Calculated properties

| compound | symmetry | system | method | remark | result |
|---|---|---|---|---|---|
| reactant-side complex (gas-phase protolysis, SiH<sub>3</sub>N(CH<sub>3</sub>)<sub>2</sub> + HCOOH → SiH<sub>3</sub>OCHO + HN(CH<sub>3</sub>)<sub>2</sub>) | - | singlet | ωB97X-D3(BJ) | - | H-N distance (bond that the reaction forms) 1.73 Å; H-N Mayer bond order (bond that the reaction forms) 0.12 |
| electron-impact dissociative attachment of GeCl<sub>2</sub>(OH) gas forming GeCl(OH) and Cl⁻ | - | - | CCSD(T)//ωB97X-D3(BJ) | not checked against measurements | thermochemical threshold energy at 0 K -1.76 eV |
| natively oxidised molybdenum (modelled by amorphous MoO<sub>3</sub> with 4.1 OH per square nanometre) against amorphous HfO<sub>2</sub> with 6.7 OH per square nanometre | - | initial uptake of tetrakis(dimethylamido)hafnium with no inhibitor, precursor at 10 Pa | transition-state theory on HSE06-D3(BJ)//r2SCAN+rVV10 (no better than guessing on published processes) | r2SCAN+rVV10 missed its lab check on sticking probabilities; first steps on ideal surfaces, not a film's selectivity; one patch of a glass that a learned potential made; this approach missed its lab check on selectivity; uptake on oxidised Mo may be too high | log10 of the uptake rate on oxidised Mo over that on HfO2 (150 °C) 0.0; log10 of the uptake rate on oxidised Mo over that on HfO2 (250 °C) 0.0; log10 of the uptake rate on oxidised Mo over that on HfO2 (350 °C) 0.0 |
| Al(acac)(CH<sub>3</sub>) adspecies on the (110) surface of Al/Ni-terminated NiAl | - | acac: acetylacetonate | rev-vdW-DF2 | - | shortest bond from adsorbate Al to surface Ni 2.43 Å; shortest bond from adsorbate Al to surface Al 3.13 Å; Al-C bond length within the adsorbate 1.97 Å; longest C-C bond length within the adsorbate 1.49 Å; longest Al-O bond length within the adsorbate 1.86 Å; longest C-O bond length within the adsorbate 1.30 Å |
| zircon-type HfSiO<sub>4</sub> | - | silicon vacancy, charge -1, spin 1/2, about C1 symmetry, nucleus: Si with 4 O at 1.63 Å, 2.91 Å from the atom with the most spin | DD-PBE0 on HSE06 geometries | - | net spin on the atom (in its Voronoi cell) 0.000 electrons |
| monoclinic HfO<sub>2</sub> | - | carbon substituting for oxygen, charge +3, spin 1/2, on the O site with 3 Hf at a mean 2.08 Å, about C1 symmetry, nucleus: O with 4 Hf at 2.12 to 2.28 Å, 2.52 Å from the atom with the most spin | r2SCAN on HSE06 geometries | in a test radical the isotropic part was over 25% off the all-electron value | isotropic ¹⁷O hyperfine coupling a -15.2 MHz; axial ¹⁷O hyperfine coupling b (A∥ = a + 2b) -3.55 MHz |
| gas-phase reaction TaCl4(Me-amd) → TaCl3(Me-amd) + Cl | - | Me-amd: N,N'-dimethylacetamidinato | a collision-limit estimate on CCSD(T)//PBE0-D3(BJ) | not checked against measurements | log10 of an upper bound on the high-pressure rate constant in s⁻¹ (200 °C) -24.0; log10 of an upper bound on the high-pressure rate constant in s⁻¹ (300 °C) -16.8; log10 of an upper bound on the high-pressure rate constant in s⁻¹ (400 °C) -11.8 |
| amorphous SiO2 with 4.1 OH per nm² | - | bis(ethylcyclopentadienyl)ruthenium adsorbed on a full inhibitor layer of pivalic acid (bound by tBuCOOH + OH* → C5H9O2* + H2O; 2.8 per nm²), less one molecule per cell,, 1.45 nm² cell, gas at 10 Pa | transition-state theory on ωB97M-V//r2SCAN+rVV10 | not checked against measurements; one patch of a glass that a learned potential made; the slab has a lower form; with estimated vibrations | log10 of the equilibrium fractional coverage by the intact molecule, ignoring reactions (250 °C) -4.8 |
| amorphous gallium zinc oxide with an atomic Ga:Zn ratio of 1:2 | - | O atom (bonded to 1 Ga and 2 Zn; 3.99 Å from the defect) at interstitial H (charge +1; as a hydroxyl; nearest metals Zn at 2.3 Å, Ga at 2.4 Å, Ga at 2.8 Å, Zn at 3.0 Å and Zn at 3.1 Å) | r²SCAN | such values missed their lab check; a learned potential made the glass; includes a lasting rearrangement of the glass | quadrupole coupling C_Q of ¹⁷O 5.06 MHz; field-gradient asymmetry η 0.36 |
| bulk ZnF2 | P42/mnm | etch reaction ZnF2(s) + 2 HCl(g) → ZnCl2(g) + 2 HF(g) | ωB97M-V//r2SCAN+rVV10 | only r2SCAN+rVV10 has a lab check's verdict | overall reaction energy per atom removed 1.37 eV |
| EtOH adsorbed on bare α-Al2O3(0001) | - | coverage 0.73 per nm², intact | ωB97M-V//r2SCAN+rVV10 | - | adsorption energy (negative if bound) -1.76 eV |
| the gas-phase dissociative electron attachment e⁻ + BH2(tBu) → BH2⁻ + tBu | - | - | ωB97M-V//ωB97X-D3(BJ) | not checked against measurements; a ground state's spin is unsure | thermochemical threshold energy at 0 K 3.85 eV |